When MAX-phase CGeV2(11-20) surface (7.4-Å-thick slab) is calculated with PET-MAD-S 1.6 (machine-learned potential), the surface energy σ is 2.52 J/m2.
When the (100) facet of CuZn2Al intermetallic in I4/mmm, tetragonal (7.5-Å-thick slab) is calculated with DFT-HSE06 (remark: doubtful: it includes the strain energy of another functional's geometry), the surface energy σ is 1.11 J/m2.
When the (001) surface of Cr3Rh4 in C2/m (11.6 Å film) is calculated with MACE-MPA-0 (machine-learned potential), the surface energy σ is 2.36 J/m2.
When LaN2OTa(110) surface in Pmc21, orthorhombic (9.9-Å-thick slab) is calculated with DFT-r2SCAN, the surface energy σ is 1.81 J/m2.